| formula | space group | method | bulk modulus [GPa] |
|---|---|---|---|
| ordered Sn0.5Si0.5O2 | I41md, #109 | DFT (LDA) | 235 |
| KLaSn2O6 | P4/mmm | DFT-PBE | 142 |